First-principles data

Li4NiFeO6 in #5 / r2SCAN+U / ⟨q_Bader⟩(Li): 0.90 e / ⟨q_Bader⟩(Ni): 1.53 e / ⟨q_Bader⟩(Fe): 1.82 e / ⟨q_Bader⟩(O): -1.16 e
La4SnSeS2 in #10 / r2SCAN+rVV10 / ⟨q_Bader⟩(La): 1.56 e / ⟨q_Bader⟩(Sn): -1.74 e / ⟨q_Bader⟩(Se): -1.45 e / ⟨q_Bader⟩(S): -1.53 e
NiCoAsO6 in P-31c / r2SCAN+U / saturation magnetisation μ_0M_s: 0.55 T / degree of spin polarisation at the Fermi energy: -100 %
Na2U2HfSe6 in #12 / r2SCAN+rVV10 / U-6d N(E_F) per eV per U atom: 0.026 / U-5f N(E_F) per eV per U atom: 0.32 / Hf-5d N(E_F) per eV per Hf atom: 0.031 / Se-4p N(E_F) per eV per Se atom: 0.016
TiPd8Zn2 in C2/m / DFT (r2SCAN) / lightness (L*): 85 / CIE 1976 a* coordinate: -1 / colour coordinate b*: 2 / CIELAB chroma: 2
C13H14BClN4O4 in P-1 / r2SCAN+rVV10 / energy separation between the two highest valence bands: 0.00 eV
Y8As4PS3 in #166 / DFT (r2SCAN) / average atomic basin volume of yttrium from Bader analysis: 15.4 Å^3 / average atomic basin volume of arsenic from Bader analysis: 32.4 Å^3 / average atomic basin volume of phosphorus from Bader analysis: 31.2 Å^3 / average atomic basin volume of sulfur from Bader analysis: 28.7 Å^3
titanite-type CaAlTaO5 / DFT (r2SCAN) / E_form: -3.32 eV per atom
ScMg2In in Cmcm / DFT (r2SCAN) / second-order elastic constant C44: 37.0 GPa / second-order elastic constant C55: 18.6 GPa / second-order elastic constant C66: 25.2 GPa
Ta2Pd9Cu in #123 / DFT (r2SCAN) / per-atom electron population of the occupied Ta(5d) states: 3.6 / barycentre of the filled part of the Ta 5d band referenced to the Fermi energy: -3.69 eV / per-atom electron population of the occupied Pd(4d) states: 9.2 / barycentre of the filled part of the Pd 4d band referenced to the Fermi energy: -3.42 eV / per-atom electron population of the occupied Cu(3d) states: 9.8 / barycentre of the filled part of the Cu 3d band referenced to the Fermi energy: -1.83 eV
Y3IrAu2 in #123 / DFT (r2SCAN) / Drude plasma energy ħΩ_p: 5.30 eV / root-mean-square Fermi velocity: 6.48 ×10⁵ m/s / product of resistivity and mean free path: 11.9 ×10⁻¹⁶ Ω m² / minimum unscreened plasma frequency: 4.44 eV / max. plasma freq.: 5.68 eV / resistivity–mean free path product along the best axis: 10.6 ×10⁻¹⁶ Ω m²
KCdMnBr5 in C2/c / r2SCAN+U+rVV10 / average electron effective mass: 0.50 m_e
K4V2O5S2 in #12 / DFT (r2SCAN) / effective hole mass parallel to b: 1.8 m_e / m*_h,a: 4.6 m_e
CaAgBr4 in #14 / r2SCAN+rVV10 / energy above hull (E_hull): 33 meV per atom / cohesive energy: 3.16 eV per atom / density: 4.36 g/cm³
CaTi2SnO6 in #38 / r2SCAN shifted to the HSE06 gap / static index of refraction (electronic only): 2.20 / electronic part of the relative permittivity (ε_el): 4.83 / 589 nm refractive index: 2.28 / long-wavelength birefringence: 0.050 / birefringence at a wavelength of 589 nm: 0.050 / Abbe number (ν_d): 18
La3Au2Zn2Ge4 in #71 / DFT (r2SCAN) / lightness (L*): 77 / CIE 1976 a* coordinate: -1 / colour coordinate b*: 0.00 / CIELAB chroma: 1